DFT results

At the HSE06 level, Be<sub>Al</sub>-Mg<sub>Al</sub> in w-aluminium nitride (charge -1, spin 1/2, about Cs symmetry, nucleus: N with 4 Al at 1.88 to 1.90 Å, 2.92 Å from the atom with the most spin, mean of 2 alike) shows a ¹⁴N A-tensor eigenvalue of smallest magnitude of -0.23 MHz, a ¹⁴N A-tensor eigenvalue of intermediate magnitude of -0.27 MHz, a principal ¹⁴N hyperfine coupling constant of largest magnitude of 5.18 MHz and a core-polarization correction to the ¹⁴N Fermi-contact hyperfine coupling of -1.66 MHz.

At the HSE06 level, Pd<sub>Si</sub> in beta-trisilicon tetranitride (space group P6<sub>3</sub>/m, #176) (charge +1, spin 1/2, about Cs symmetry, nucleus: N with 3 Si at 1.71 to 1.73 Å, 4.39 Å from the atom with the most spin) shows a ¹⁴N A-tensor eigenvalue of smallest magnitude of 2.68 MHz, a ¹⁴N A-tensor eigenvalue of intermediate magnitude of 2.82 MHz, a principal ¹⁴N hyperfine coupling constant of largest magnitude of 8.24 MHz and a core-polarization correction to the ¹⁴N Fermi-contact hyperfine coupling of -1.75 MHz.

According to HSE06, B<sub>Ga</sub>-F<sub>N</sub> in wurtzite gallium mononitride (charge +1, spin 1/2, about C1 symmetry, nucleus: N with 4 Ga at 1.94 to 1.96 Å, 1.96 Å from the atom with the most spin) (remark: this charge is never the stable one) has a ¹⁴N A-tensor eigenvalue of smallest magnitude of 21.3 MHz, a ¹⁴N A-tensor eigenvalue of intermediate magnitude of 21.4 MHz, a principal ¹⁴N hyperfine coupling constant of largest magnitude of 27.9 MHz and a core-polarization correction to the ¹⁴N Fermi-contact hyperfine coupling of -1.68 MHz.

According to HSE06, N<sub>O</sub>-Na<sub>Mg</sub> in rock-salt magnesium monoxide (charge +1, spin 1/2, about Cs symmetry, nucleus: N with 1 O at 1.46 Å, 4 Mg at 1.96 to 2.38 Å and 1 Na at 2.70 Å, part of the defect and with the most spin) (remark: this charge is never the stable one) has a ¹⁴N A-tensor eigenvalue of smallest magnitude of -16.3 MHz, a ¹⁴N A-tensor eigenvalue of intermediate magnitude of -16.9 MHz, a principal ¹⁴N hyperfine coupling constant of largest magnitude of 98.9 MHz and a core-polarization correction to the ¹⁴N Fermi-contact hyperfine coupling of -37.9 MHz.

According to HSE06, C on B's site next to O on N's site in BN (space group F-43m) (charge -1, spin 1/2, about Cs symmetry, nucleus: N with 4 B at 1.54 to 1.59 Å, 2.42 Å from the atom with the most spin) has a ¹⁴N A-tensor eigenvalue of smallest magnitude of 4.96 MHz, a ¹⁴N A-tensor eigenvalue of intermediate magnitude of 4.99 MHz, a principal ¹⁴N hyperfine coupling constant of largest magnitude of 7.57 MHz and a core-polarization correction to the ¹⁴N Fermi-contact hyperfine coupling of -0.52 MHz.